Computed values

amorphous Si50Se50 was studied in r2SCAN with HSE06's shift (remark: a learned potential made the glass; this method failed a lab check: Tauc gap, between like materials), where its calculated Tauc-plot optical bandgap equals 1.87 eV.
Within DFT (r2SCAN), amorphous 73ZrO2·17TiO2·10HfO2 (remark: a learned potential made the glass) is found to have a static relative permittivity of 26.2.
a-Si93N7 (ρ = 2.503 g/cm³) was studied in r2SCAN+rVV10 (remark: a learned potential made the glass), where its Young's modulus E equals 124 GPa, its average coordination number equals 3.95, its mean bond length ⟨d⟩ equals 2.280 angstrom, its energy of formation equals 0.167 eV per atom and its pressure equals 3.2 GPa.
amorphous 69.3SnO2·20.3Al2O3·10.5Ga2O3 was studied in r2SCAN+rVV10 (remark: a learned potential made the glass), where its material density equals 5.599 g/cm³, its Young's modulus E equals 147 GPa, its average cation coordination number equals 5.40, its mean bond length ⟨d⟩ equals 1.983 angstrom and its energy of formation equals -2.19 eV per atom.
Within r2SCAN with HSE06's shift, a-Ge5As14Sb5Se76 (remark: a learned potential made the glass; this method failed a lab check: Tauc gap, between like materials) is found to have a calculated Tauc-plot optical bandgap of 1.50 eV.
Within DFT (r2SCAN), amorphous 76HfO2·19.8TiO2·4.2Sc2O3 (remark: a learned potential made the glass) is found to have a static relative permittivity of 20.5.
Within r2SCAN+rVV10, amorphous 76.5HfO2·23.5Nb2O5 (remark: a learned potential made the glass) is found to have a material density of 7.280 g/cm³, a Young's modulus E of 120 GPa, an average cation coordination number of 6.21, a mean bond length ⟨d⟩ of 2.063 angstrom and an energy of formation of -3.36 eV per atom.
amorphous 33.3La2O3·39.4ZrO2·18.2Al2O3·9.1HfO2 was studied in r2SCAN+rVV10 (remark: a learned potential made the glass), where its material density equals 5.593 g/cm³, its Young's modulus E equals 100 GPa, its average cation coordination number equals 6.05, its mean bond length ⟨d⟩ equals 2.254 angstrom and its energy of formation equals -3.62 eV per atom.
Within DFT (r2SCAN), Ni72Ta23Co5 amorphous alloy (remark: a learned potential made the glass) is found to have a material density of 11.82 g/cm³, an average coordination number of 12.1, a mean bond length ⟨d⟩ of 2.572 angstrom and an energy of formation of -0.119 eV per atom.
amorphous Si93Zr7 oxynitride with 49% N was studied in r2SCAN with HSE06's shift (remark: a learned potential made the glass), where its calculated Tauc-plot optical bandgap equals 4.00 eV and its RI at 633 nm equals 1.838.
a-Ge30As29Te29Se12 was studied in DFT (r2SCAN) (remark: a learned potential made the glass), where its static relative permittivity equals 20.7.
Within DFT (r2SCAN), amorphous 70B2O3·30P2O5 (remark: a learned potential made the glass) is found to have a static relative permittivity of 4.14.
amorphous As18Sb13Te56.6Se12.4 was studied in hybrid DFT (HSE06) (remark: a learned potential made the glass), where its calculated band gap Eg excluding band-tail states equals 1.28 eV.
Within r2SCAN+rVV10, a-Ge25As40Se35 (remark: a learned potential made the glass) is found to have a material density of 4.625 g/cm³, a Young's modulus E of 25.5 GPa, an average coordination number of 2.89, a mean bond length ⟨d⟩ of 2.446 angstrom and an energy of formation of -0.0404 eV per atom.
Within r2SCAN+rVV10, a-Si94N6 (ρ = 2.281 g/cm³) (remark: a learned potential made the glass) is found to have a Young's modulus E of 117 GPa, a mean bond length ⟨d⟩ of 2.314 angstrom, an energy of formation of 0.162 eV per atom and a pressure of -1.5 GPa.
a-Ge42Se58 was studied in r2SCAN with HSE06's shift (remark: a learned potential made the glass), where its RI at 1550 nm equals 2.887.